Simulation summary

With DFT (PBE), we obtain for the orthorhombic PbSiO4 (100) surface (No. 31) (9.0 Å thick film) a workfunction of 6.7 eV. With revPBE, we obtain for a slab cut parallel to the (0001) plane of AuAg3 (~7 Å thick, outermost Ag replaced by Pt) a workfunction of 5.6 eV. Calculations on the tetragonal CuO (101) surface (No. 131) (5.1 Å thick film) with DFT (PBEsol) yield a workfunction of 5.3 eV. As measured, CuO (C2/c) has a work function of 5.34 eV (photoelectric threshold of semiconductor, surface possibly not fully clean). Calculations on the (110) surface of half-Heusler LuPtBi (F-43m) (11.5 Å film) with DFT (LDA) yield a workfunction of 4.1 eV. With DFT (PBE), we obtain for a Cl substitutional on Se (ClSe) in a sheet of ZrSnS2Se2 (dopant: Cl, 8.33%) a workfunction of 5.8 eV. With DFT (PBE), we obtain for the (11-20) surface of WAlN2 (P3m1) (7.5 Å film) a workfunction of 3.6 eV. Calculations on a (001) film of CuAuSn (about 13 Å thick, with In for the outermost Sn) with DFT (PBE) yield a workfunction of 4.3 eV. Calculations on the cubic CoTi (110) surface (No. 221) (8.3 Å thick film) with DFT (PBEsol) (remark: doubtful) yield a workfunction of 4.2 eV. Calculations on the orthorhombic PtCu5 (010) surface (No. 65) (16.1 Å thick film) with DFT (PBEsol) yield a workfunction of 4.7 eV. With DFT (PBEsol), we obtain for the monoclinic TaW3Ag (010) surface (No. 8) (6.8 Å thick film) a workfunction of 4.9 eV. With DFT (r2SCAN), we obtain for the (010) surface of NbWMo (Fmm2) (9.0 Å film) a workfunction of 4.6 eV. With DFT (LDA), we obtain for a free-standing 2D crystal of monoclinic ZrSnSe4 (No. 10) (2L) a workfunction of 6.1 eV. With DFT (PBEsol), we obtain for the monoclinic CoNiGeSi (001) surface (No. 11) (11.7 Å thick film) a workfunction of 4.5 eV. With LDA+SOC, we obtain for a slab cut parallel to the (0001) plane of Sb (~7 Å thick) (remark: doubtful) a workfunction of 4.5 eV. Calculations on the hexagonal SrPtAs (11-20) surface (No. 194) (6.3 Å thick film) with DFT (LDA) yield a workfunction of 3.9 eV. Calculations on the tetragonal WGeSi (100) surface (No. 107) (4.9 Å thick film) with DFT (PBE) yield a workfunction of 4.7 eV.